Q: What does r2SCAN give for Se substituting for S (site 1 of 3) in In2S3 in P-1 (1 in 18)?
A: The calculated width of the largest electronic gap close to E_F is 1.690 eV and the calculated HOMO-LUMO energy gap ΔE_HL is 1.690 eV.
When undoped In2S3 (I41/amd) is measured, the band gap is 1.96 eV.

Q: What does DSH give for the V_{Te}^0 defect (next to 1 In) in triclinic BiInTe3 in P-1, no. 2 (calculated in a cell of 30 atoms)?
A: The calculated width of the largest electronic gap close to E_F is 1.238 eV and the calculated HOMO-LUMO energy gap ΔE_HL is 1.238 eV.

Task: estimate the HISS result for the Zn_{Al}^0 defect in rhombohedral Al3CrO8Zn2 in R-3m, no. 166 (calculated in a cell of 28 atoms).
Answer: calculated width of the largest electronic gap close to E_F 4.537 eV, calculated HOMO-LUMO energy gap ΔE_HL 0.000 eV, M_tot per cell 5 μB and maximum atom-resolved spin moment 2.414 μB

Q: What does PBEsol give for the Se_{Cl} defect in trigonal Cl6CsSnY in P312, no. 149 (2.78% Se substitution)?
A: The calculated width of the largest electronic gap close to E_F is 2.638 eV and the calculated HOMO-LUMO energy gap ΔE_HL is 0.329 eV.

Q: What does r2SCAN give for Ba3WO6 in C2/m?
A: The calculated width of the largest electronic gap close to E_F is 3.051 eV and the calculated HOMO-LUMO energy gap ΔE_HL is 3.051 eV.

Task: estimate the r²SCAN+D3(BJ) result for the Br_{S} defect (site 3 of 3) in orthorhombic ordered WS1.5Se0.5 in Imm2, no. 44 (site fraction 1/12).
Answer: calculated width of the largest electronic gap close to E_F 0.610 eV and calculated HOMO-LUMO energy gap ΔE_HL 0.000 eV

Task: estimate the HSE06+D3 result for a neutral Se vacancy (site 1 of 5) in WMo3S3Se5 in P1 (24-atom cell).
Answer: calculated width of the largest electronic gap close to E_F 0.617 eV and calculated HOMO-LUMO energy gap ΔE_HL 0.617 eV

Q: What does HSE06 give for the Ga_{Zn}^0 defect in triclinic Ga2S2Te2Zn in P1, no. 1 (calculated in a cell of 35 atoms)?
A: The calculated width of the largest electronic gap close to E_F is 1.931 eV and the calculated HOMO-LUMO energy gap ΔE_HL is 0.000 eV.

Q: What does MN12-SX give for the In_{Ga} defect in tetragonal As4Ga2SiZn in I-42m, no. 121 (site fraction 1/10)?
A: The calculated width of the largest electronic gap close to E_F is 1.541 eV and the calculated HOMO-LUMO energy gap ΔE_HL is 1.541 eV.

Q: What does HSE06 give for the Na_{Cd} defect in wurtz-stannite CdCu2Se4Si (site fraction 1/4)?
A: The calculated width of the largest electronic gap close to E_F is 1.729 eV and the calculated HOMO-LUMO energy gap ΔE_HL is 0.000 eV.

Task: estimate the HSE06 result for the V_{O}^0 defect (site 5 of 8) in monoclinic ordered Sn0.75Ge0.25O2 in Cm, no. 8 (calculated in a cell of 36 atoms).
Answer: calculated width of the largest electronic gap close to E_F 2.491 eV and calculated HOMO-LUMO energy gap ΔE_HL 2.491 eV

Q: What does r²SCAN+D3(BJ) give for the Br_{Te} defect in orthorhombic ordered GaTe0.25Se0.75 in Pmn21, no. 31 (site fraction 1/4) (remark: doubtful)?
A: The calculated width of the largest electronic gap close to E_F is 0.794 eV.